First-principles data

At the DFT (r2SCAN) level, HfNb2CN2 (space group P3m1) (biaxially strained by +1% in the (11-20) plane) shows a density of states within about 0.2 eV of the Fermi level of 0.423 states/eV per atom, an energy relative to the unstrained cell of 3.690 meV/atom and a mean in-plane stress, positive in tension of 5.210 GPa. According to DFT-PBEsol, Fe3PtCo (space group P4mm) (remark: doubtful) has a density of states within about 0.2 eV of the Fermi level of 0.739 states/eV per atom and a spin polarisation near the Fermi level of -35.08 %.